First-principles data

DD-RSH-CAM predicts that chlorine replacing oxygen (Cl_O) in rhombohedral TiBaO3 (remark: this charge state isn't settled) has a distance from the Cl atom to its nearest neighbour, Ti (charge +1) of 2.36 Å, a displacement of the Cl atom from the lattice site (charge +1) of 0.07 Å, a distance from the Cl atom to its nearest neighbour, Ti (charge 0) of 2.35 Å and a displacement of the Cl atom from the lattice site (charge 0) of 0.05 Å.
r2SCAN gives Cl on O's site in Pb2ZrTiO6 (R3m) (on the 9b site with 1 Ti + 1 Zr neighbours at a mean 2.05 Å) (remark: this charge state isn't settled) a distance from the Cl atom to its nearest neighbour, Ti (charge 0) of 2.31 Å and a displacement of the Cl atom from the lattice site (charge 0) of 0.28 Å.